Calculated properties

formula  symmetry  system  theory  remark  formation energy from the elements [eV atom⁻¹]  experimental value
TaNbCN  R3m, No. 160  -  PBEsol  -  -0.95  -
ZrTaSnS6  Cm, No. 8  -  PET-OMat-S (machine-learned potential)  doubtful: it includes the strain energy of another functional's geometry  -0.94  -
Cd2SSe  P4/mmm, No. 123  -  PBEsol  -  -0.49  -
AgAl4  R-3m, No. 166  -  MACE-MPA-0 (machine-learned potential)  -  -0.02  -
chromium tetraboride  Immm, No. 71  -  LDA  -  -0.35  -
CuAu-type NiPt  -  -  vdW-DF-cx  -  -0.08  Pt0.5Ni0.5 (alloy, Fm-3m): formation enthalpy = -9.264 kJ/mol (298 K, solid solution, from solid Pt and Ni)
La3LuO6  Cm, No. 8  -  MACE-MPA-0 (machine-learned potential)  -  -3.61  -
BiSb3Se2Te3S  Cm, No. 8  -  PBE+D4  -  -0.24  -
BeGeAsP  Pm, No. 6  -  PBE  -  -0.17  -
Ag2AlGaSe4  I-4, No. 82  -  PBEsol  -  -0.49  -
Ti2TaPd3Ge3  Amm2, No. 38  -  PBEsol  -  -0.64  -
PtSeTe  P3m1, No. 156  -  PBEsol  -  -0.41  -
Pd3PtTe4  P-3m1, No. 164  -  PBE  doubtful: it includes the strain energy of another functional's geometry  -0.23  -
Si2Sb3AsO14  P3, No. 143  -  PBEsol  -  -1.34  -
PtCu2Al2  C2/m  -  PBEsol  doubtful: it includes the strain energy of another functional's geometry  -0.50  -
TiVSi4  P21/m, No. 11  -  LDA  doubtful: it includes the strain energy of another functional's geometry  -0.51  -
O3-NaCoO2  R-3m  -  r2SCAN  doubtful: it includes the strain energy of another functional's geometry  -1.59  -
GeSb2SeTe3  R3m, No. 160  ultrathin sheet, 1 layer  PET-MAD-S 1.6 (machine-learned potential)  doubtful: it includes the strain energy of another functional's geometry  -0.11  -
TaW2ZrSe6S2  Pm, No. 6  -  MACE-MPA-0 (machine-learned potential)  doubtful: it includes the strain energy of another functional's geometry  -0.80  -
Cd2HgSe3  P3m1, No. 156  -  PBEsol  -  -0.45  -
CaCu5-type lanthanum pentanickel  P6/mmm, No. 191  -  PBE  -  -0.28  formation enthalpy = -159.1 kJ/mol (298 K, HCl solution calorimetry)
In4Ga2Se3S3  Cm, No. 8  -  PBE+D3  doubtful: it includes the strain energy of another functional's geometry  -0.53  -
Sn3SiO8  P2, No. 3  -  PBEsol  -  -1.92  -
AlIn3C2O2  P3m1, No. 156  -  PBE  doubtful: it includes the strain energy of another functional's geometry  -0.23  -